Simulation summary

Q: What does MACE-MPA-0 (machine-learned potential) give for Mo₂N₅TaW₂ in P3m1, no. 156?
A: The G_VRH is 174.5 GPa, the VRH Young's modulus is 459.2 GPa, the C11 is 635.6 GPa, the C12 is 307.0 GPa, the C13 is 263.8 GPa and the C33 is 811.2 GPa.